Formula & Space group & Method & Remark & Result & measured \\
\hline
B2 CoFe & - & DFT-r2SCAN & - & lattice constant a 2.838 Å; density 8.339 g/cm³; mean distance to the nearest neighbour 2.458 Å; mean distance from Fe to its 8 nearest neighbours 2.458 Å & a = 2.86 Å (wairauite), density 8.23 g/cm³ (wairauite, calculated from X-ray cell) \\
AuCdAs & P3m1, no. 156 & DFT-HSE06 & doubtful: it relaxed to a cell whose proportions differ from the given one's by over 8% & theoretical band gap 0.00 eV & - \\
TaWMoN$_{3}$ & R3, no. 146 & DFT-HSE06 & - & energy of formation -0.53 eV/atom & - \\
BiGaO$_{2}$S & P4mm, no. 99 & SevenNet-l3i5 (machine-learned potential) & - & lowest optical phonon at the zone centre (negative if imaginary) 102.8 cm⁻¹ & - \\